First-principles data

Crystal & Symmetry & Functional & Formation energy [eV per atom] \\
\hline
BiSbS$_2$Te & P2/m, No. 10 & HSE06+D3(BJ) & -0.3 \\
intermetallic BaNi$_3$Ga$_2$ & P6/mmm, No. 191 & BEEF-vdW & -0.3 \\
TaVGe (tantalum vanadium germanide) & P4/nmm, No. 129 & BEEF-vdW & -0.3 \\
CdPSe3 & R-3 & r2SCAN+D3(BJ) & -0.4 \\